Compound; Symmetry; Case; Theory; Result
tetragonal TiNbSe; P4/nmm; 2D sheet, 1L; r²SCAN+D3(BJ); "mean NN distance 2.654 Å; distance between the outermost atomic planes 7.063 Å; cell length a 3.342 Å"
monoclinic Y2Pt6Si(100) slab; C2/m; 9.3 Å thick film; r²SCAN; "mean NN distance 2.519 Å; slab thickness d between the centres of the outermost atoms 7.338 Å; separation of the closest pair of atoms 2.373 Å"